DFT results

At the HSE06 hybrid DFT level, a nearest-neighbor C_O–H_i pair in baddeleyite-type hafnium oxide (remark: C_O–H_i(+5) may not be converged) shows a metastable transition level above valence band (+6/+5) of 0.54 eV, a metastable transition level below conduction band (+6/+5) of 5.15 eV, a metastable transition level above valence band (+5/+4) of 2.60 eV and a metastable transition level below conduction band (+5/+4) of 3.09 eV.

At the HSE06 hybrid DFT level, a nearest-neighbor Al_Zr–Y_Zr pair in HZO (space group Pc, No. 7) (long-range-ordered alloy) shows a metastable transition level above valence band (0/-1) of 1.68 eV, a metastable transition level below conduction band (0/-1) of 3.90 eV, a metastable transition level above valence band (-1/-2) of 1.23 eV and a metastable transition level below conduction band (-1/-2) of 4.35 eV.

According to HSE06 hybrid DFT, a nearest-neighbor Ca_Zr–Hf_Zr pair in monoclinic zirconia (remark: the host may rearrange around Ca_Zr–Hf_Zr(0)) has a metastable transition level above valence band (0/-1) of 1.65 eV and a metastable transition level below conduction band (0/-1) of 3.55 eV.

At the r2SCAN meta-GGA level, a nearest-neighbor F_O–N_O pair in theta-alumina shows a metastable transition level above valence band (-1/-2) of 5.29 eV.